SeO₂ [#43] / DFT-HSE06 / crystal density: 4.263 g cm⁻³ / average nearest-neighbour interatomic distance: 1.683 Å / cell length b: 9.886 Å / mean distance d_avg of the 4 nearest atoms from the Se site: 1.876 Å; vs experimental value: SeO2 (downeyite, P42/mbc): density 4.15 g/cm³